DFT results

B3LYP-D4/C-PCM with 12 explicit outer waters gives aqueous [Mn(C2H3N3)(H2O)5]²⁺ (octahedral, sextet, ligand bound by 1 ring N, protonated at ring N; ligand, in any protonation state: 1,2,4-triazole) an avg. d(Mn–N_ring) of 2.246 Å, a mean Mn–O(aqua) distance of 2.236 Å, a number of H-bonds donated to outer-shell waters of 10 and a n$_{HB}$ accepted from outer-shell waters of 4.
B3LYP-D4/C-PCM with 12 explicit outer waters gives [Mn(C$_{3}$H$_{4}$N$_{2}$)(OH)(H$_{2}$O)$_{4}$]+ in aqueous media (octahedral, sextet, ligand bound by 1 ring N, protonated at ring N; ligand, in any protonation state: imidazole) an avg. d(Mn–N_ring) of 2.213 Å, an average Mn–O distance to the hydroxo ligands of 2.123 Å, a mean Mn–O(aqua) distance of 2.281 Å, a number of H-bonds donated to outer-shell waters of 8 and a n$_{HB}$ accepted from outer-shell waters of 5.